{"compound": "beta-silicon carbide", "system": "H–vacancy defect pair (H_i–V_Si), 3C polytype, charge -1, spin 1, about C3v symmetry, nucleus: C with 4 Si at 1.87 to 1.91 Å, 2.97 Å from the atom with the most spin, mean of 3 alike", "method": "PBEsol on HSE06 geometries", "isotropic ¹³C hyperfine coupling constant [MHz]": 5.08, "¹³C anisotropic hyperfine parameter b (A∥ = a + 2b) [MHz]": 1.54, "spin density integrated over the atom's Voronoi cell [electrons]": 0.028}